Calculations on a neutral Ga atom on Si's site in biaxially strained H-covered Si(001)-(2×1), ε = +3.0% (2.51 nm² cell) with r2SCAN+rVV10 (remark: this method missed its lab check) yield a segregation energy from layer 9 to layer 6, negative if favorable of 0.00 eV and a segregation energy from the ninth atomic layer to the top atomic layer, with that site's H gone to the gas as ½ H2 (negative if favourable) of -0.14 eV.
With RPBE//r2SCAN+rVV10, we obtain for a neutral Sn atom on Si's site in H-covered Si(001)-2×1, strained by +3.0% in its plane (2.51 nm² cell) (remark: r2SCAN+rVV10 missed its lab check) a segregation energy from layer 9 to layer 6, negative if favorable of -0.02 eV.
Calculations on a neutral Ge atom on Si's site in Br-covered Si(001)-2×1 (2.36 nm² cell) with ωB97M-V//r2SCAN+rVV10 (remark: r2SCAN+rVV10 missed its lab check) yield a segregation energy from layer 9 to layer 6, negative if favorable of 0.00 eV.
Calculations on a neutral C atom on Si's site in clean Si(001)-2×1, strained by −1.5% in its plane (2.29 nm² cell) with HSE06-D3(BJ)//r2SCAN+rVV10 (remark: r2SCAN+rVV10 missed its lab check) yield a segregation energy from the ninth atomic layer to the sixth atomic layer (negative if favourable) of -0.05 eV.